Computed values

Q: What does r2SCAN on r2SCAN+rVV10 geometries give for the reaction Si-H + H2 → Si-H + H2 of one molecule with one Si-H bond in hydrogenated amorphous silicon nitride (SiN:H) with 20% H (modelled as Si44N62H26) (at one 1.47 Å bond picked as typical, with the attacked Si bonded to 1 H and 3 N, and the leaving H to 1 Si) (remark: barely checked against measurements; the glass is a bond-switching model; other bonds change too; probably about 0.2 eV too low, to judge by coupled cluster on molecules)?
A: The E_TS (vs. free gas + empty glass) is 2.74 eV and the barrier to reaction from the molecule's energetically most favourable state beside the bond is 2.67 eV.

Task: estimate the HSE06+rVV10 on r2SCAN+rVV10 geometries result for a single Hf adatom on suspended graphene with a tetravacancy made by removing one C atom and its three neighbours, each of its 6 edge atoms terminated by one H (remark: not checked against measurements; assumes that the spin changes freely; leaving the opening costs more; a lower state that displaces an atom of the sheet isn't counted).
Answer: permeation barrier across the sheet, referenced to the lowest-energy site 0.24 eV

Task: estimate the PBEsol on r2SCAN geometries result for the O PKA in Si2N2O (disilicon dinitride oxide) (sinoite structure, c < b < a, PKA bonded to 2 Si, 200-atom supercell, 0 K, recoil away from a neighbor about 3° off their bond axis, 29° from the direction to a bonded neighbor, 99° from the c axis, impact parameter 0.5 Å with the N atom 2.7 Å ahead, single trajectory, PKA energy 20.6 eV) (remark: not checked against measurements).
Answer: highest potential energy of any trajectory frame, referenced to the ideal crystal 15.17 eV

Task: estimate the RPBE result for a-HfO2/a-Al2O3 interface with a nearby oxygen vacancy (0.9 Å into the amorphous Al2O3 from interface 1, total charge 0, reaction: the O vacancy + H2 → 2 H on its cations) (remark: one path at one site in one model; not checked against measurements).
Answer: initial-state energy relative to the isolated neutral site and gas-phase H2 1.11 eV and saddle-point energy relative to the neutral site and H2 at infinite separation 1.32 eV

Q: What does r2SCAN+rVV10//rev-vdW-DF2 give for Al(iPr-amd)I adsorbed on Al/Co-terminated CoAl(110) (iPr-amd: N,N'-diisopropylacetamidinate) (remark: the same calculation in rev-vdW-DF2 missed its lab check; a bond is so stretched that an adsorbate may be little more than its pieces; some starts fell apart, so it may be short-lived; the slab's lower magnetic state isn't used)?
A: The formation energy referenced to solid Al and gas-phase CH4, NH3, HI and H2 is 2.03 eV.

Q: What does r2SCAN-D4//ωB97X-D3(BJ) (ωB97X-V for some structures) give for the gas-phase reaction Ru(cymene) + Si(NH2)4 → RuH(NHSi(NH2)3)(cymene) (second reactant: a molecular model of an amino group; surface modeled: silicon nitride; cymene: p-cymene) (remark: not checked against measurements; the new group bends back onto the metal, which a surface may not allow)?
A: The ΔH_r(T = 298 K) is -229.8 kJ mol⁻¹.

Task: estimate the HSE result for a near-interface C dangling bond (three C–Si back bonds) in model 3 of polar-face 4H-SiC/SiO2 after F addition (0.9 Å inside 4H-SiC from interface 2, SiO2/4H-SiC on the (000-1) C face) (remark: one site in one model; the site was built around H, so may be tight; a lower structure may be missing; a nearby site is lower; a lower state of another sort isn't counted; includes a wider rearrangement of the stack; not checked against measurements).
Answer: binding energy (positive if bound) relative to interstitial F 7.1 Å into the 4H-SiC (Fermi level at the CBM of 4H-SiC) 1.60 eV

Task: estimate the r2SCAN ΔSCF on r2SCAN+rVV10 geometries result for a C atom (bonded to 3 H and C; one of 6 alike) of gaseous tris(acetylacetonato)indium (In(acac)3) (molecule in vacuo) (remark: its lab check passed, but lacked some of these elements).
Answer: C 1s CEBE (vs. vacuum, calibrated to one measured line) 290.45 eV, C 1s chemical shift referenced to the carbon atom bonded to 4 H in the free CH4 molecule -0.39 eV, initial-state contribution to the C 1s core-level shift relative to C bonded to 4 H in gas-phase CH4 0.45 eV and final-state component ΔE_final of the C 1s shift from C bonded to 4 H in CH4 gas -0.84 eV

Task: estimate the LDA result for wurtzite-structure GaN containing 12.5 at.% calcium and 12.5 at.% silicon relative to total cations (0 GPa, one Ga36Ca6Si6N48 quasirandom supercell, lowest of the unconstrained ferroelectric switching paths found, 48 formula units) (remark: not checked against measurements).
Answer: transition-state energy for polarization switching, relative to the initial polar state 89.3 meV per formula unit

Q: What does rev-vdW-DF2//r2SCAN+rVV10 give for the reaction H* + H* → H2(g) (recombinative desorption) at the two atoms of one dimer (Si-H and Si-H) on H-covered pseudomorphic Si0.75Ge0.25(001)-2×1 with the in-plane lattice of Si, film strain −1.0% (2.36 nm² slab cell) (remark: not checked against measurements; one random arrangement of the alloy)?
A: The reaction energy to the separated products is 1.91 eV, the surface reaction energy excluding product desorption is 1.85 eV and the energy of desorption of the gaseous product is 0.06 eV.

Q: What does r2SCAN+rVV10//rev-vdW-DF2 give for Mo(HI)(NH)I bound to the (001) face of β-Mo2N terminated by both molybdenum and nitrogen (remark: the same calculation in rev-vdW-DF2 missed its lab check; the program warned about an electronic state; some starts fell apart, so it may be short-lived)?
A: The formation energy w.r.t. Mo(s) + HI(g) + NH3(g) + H2(g) is -2.53 eV.

Q: What does harmonic transition-state theory on rev-vdW-DF2 give for the reaction NH3* + O* → NH2* + OH* on the Ir(211) surface (remark: this method missed its lab check on barriers; the barrier may be too low, as DFT didn't follow the whole path)?
A: The lg(k_f/s⁻¹) at 200 °C, site-normalised, unit coverages is 5.0, the lg(k_f/s⁻¹) at 300 °C, site-normalised, unit coverages is 6.3, the lg(k_f/s⁻¹) at 400 °C, site-normalised, unit coverages is 7.2 and the log10(k_rev/s⁻¹) at 300 °C, per site at unit coverages is 4.0.

Q: What does RPBE on rescaled r2SCAN geometries give for a freestanding [100]-oriented nanowire, 0.57 nm in diameter, of cubic Au (gold) [Fm-3m] (6 atoms per unit cell) (remark: not checked against measurements; partly reconstructed from the ideal cut)?
A: The energy per atom relative to the bulk crystal at 0 K is 0.586 eV atom⁻¹ and the surface excess energy based on nominal area at 0 K is 0.74 J m-2.

Q: What does DD-RSH-CAM give for Sb replacing As (Sb_As) in monoclinic As2Se3 (arsenic triselenide) [C2/m] (4i lattice site, nearest-neighbour shell of 3 Se atoms, mean separation 2.47 Å)?
A: The nearest-neighbour Sb–Se distance, charge state 0 is 2.59 Å and the off-center displacement of Sb (charge state 0) is 0.21 Å.

Task: estimate the PBEsol ΔSCF on r2SCAN+rVV10 geometries result for a Cl atom (bonded to Ta; Cl-Ta 2.26 Å) of intact adsorbed TaCl5 on amorphous SiO2 with 4.1 OH per nm² (coverage 0.69 per nm²) (remark: not checked against measurements; one small patch, and a learned potential made the glass; the surface is metastable, as it has a lower form).
Answer: Cl 2p3/2 XPS peak shift on the binding-energy scale (zero at Cl bonded to Ta in gas-phase TaCl5, with its heavy neighbor 2.27 Å away) -1.23 eV

Task: estimate the ωB97M-V//ωB97X-D3(BJ) result for the gas-phase DEA reaction BClBr + e⁻ → BBr⁻ + Cl (remark: not checked against measurements).
Answer: thermodynamic energy threshold E_thr at 0 K 3.35 eV

Task: estimate the PBEsol on r2SCAN+rVV10 geometries result for a free-standing (-101) film of 4 cation layers cut from monoclinic (P21/c) HfO2 (bare) (remark: not checked against measurements; the film left that phase as it relaxed, and what it became depends on the search).
Answer: surface excess energy per unit area relative to the parent crystal, averaged over both sides 1.397 J m-2, ΔE_tot w.r.t. the bulk P21/c phase 756.2 meV per cation and magnitude of the vacuum potential step across the slab 0.00 eV

Q: What does r2SCAN-D4//ωB97X-D3(BJ) give for the gas-phase dissociative electron attachment e⁻ + InCpCl2 → InCpCl + Cl⁻ (remark: not checked against measurements)?
A: The thermodynamic energy threshold E_thr at 0 K is 0.02 eV.

Q: What does HSE give for F on a lattice site (F_Si) in diamond cubic silicon (charge-neutral, 1 unpaired spin, F relaxed off-center to an interstitial-like position next to a vacancy) (remark: rough, as its spin state depends on the k-points; rough, as an atom is too loosely held to be harmonic)?
A: The F–Si stretching force constant for the nearest Si among the neighbors of F and of its initial site is 21.9 eV/Å², the spring constant for stretching between fluorine and each of the 2nd through 3rd closest silicon atoms adjacent to it or to its initial position is 0.2 eV/Å², the F–Si bond-stretching force constant (4th closest Si atom among the neighbours of F and of its original site) is 0.7 eV/Å² and the k_stretch(F–Si) for the 5th–6th closest Si to F among those adjacent to it or to its initial site is 1.1 eV/Å².

Q: What does rev-vdW-DF2 give for an ordered monolayer of the phosphonic acid C12H24F3O3P (R-PO(OH)2 → RPO3H* + ½ H2, R = 12,12,12-trifluorododecyl) on bare Ru(0001) (3.17 molecules per nm², 1 per cell)?
A: The count of tail torsion angles in the gauche state is 0 per cell, the mean molecule–substrate bond count is 3 per molecule and the average O–Ru bond length (molecule–surface) is 2.29 Å.

Q: What does RPBE + transition-state theory with r2SCAN vibrations give for the Rh adatom on Rh-terminated Pnma Rh2Si(100) (unreconstructed, termination with the lowest surface energy) (remark: the same calculation in r2SCAN missed its lab check on pure metals' adatoms; a lower path may exist)?
A: The log10[D_d (cm²/s)] across [010] at T = 300 °C is -13.0, the log10 of the surface-layer thickness–diffusivity product for mass transport (δD, cm^3 s^-1), 100 °C, across [010], at exact stoichiometry is -32.6, the log10 of the surface-layer thickness–diffusivity product for mass transport (δD, cm^3 s^-1), 300 °C, across [010], at exact stoichiometry is -24.4 and the log10 of the surface-layer thickness–diffusivity product for mass transport (δD, cm^3 s^-1), 400 °C, across [010], at exact stoichiometry is -22.1.

Task: estimate the LAK on r2SCAN geometries result for the nearest metal to an H on metal at interstitial H (charge -1) in In2O3 with an amorphous structure (remark: such values missed their lab check, which had only other elements; a learned potential made the glass; some sites include a lasting rearrangement of the glass; most sites probably have a lower form).
Answer: 16-site mean of the magnitude of C_Q = eQV_zz/h for In-115 where the atom in question is In 210 MHz, lowest absolute value of C_Q(¹¹⁵In) across 16 sites occupied by indium 78 MHz, largest ¹¹⁵In NMR quadrupolar coupling magnitude C_Q among 16 sites where the atom in question is indium 342 MHz, ¹¹⁵In NQCC (C_Q) magnitude scatter (1σ, N = 16 In sites) 74 MHz, size of the quadrupole coupling C_Q of ¹¹⁵In (mean over the 4 sites where it's bonded to 4 O and 1 H) 183 MHz and size of the quadrupole coupling C_Q of ¹¹⁵In (mean over the 11 sites where it's bonded to 5 O and 1 H) 218 MHz

Task: estimate the r2SCAN+rVV10 result for wurtzite ZnO with Ge on 4.17% of the cation sites and compensating vacancies on 4.17% of the cation sites (stress-free, one quasi-random Zn44Ge2O48 cell).
Answer: (Z*_11 + Z*_22)/2 of Zn, mean, with axis 3 along c 2.08 e, Z*_33(Zn), mean, with axis 3 along c 2.13 e, (Z*_11 + Z*_22)/2 of Ge, mean, with axis 3 along c 3.18 e, Z*_33(Ge), mean, with axis 3 along c 3.31 e, (Z*_11 + Z*_22)/2 of O, mean, with axis 3 along c -2.04 e and Z*_33(O), mean, with axis 3 along c -2.09 e

Q: What does ωB97M-V//ωB97X-D3(BJ) give for the gas-phase dissociation MoCp(allyl)(CO)⁺ → Mo(allyl)(CO)⁺ + Cp (remark: not checked against measurements; a ground state's spin is unsure)?
A: The ΔE of dissociation at 0 K is 4.68 eV.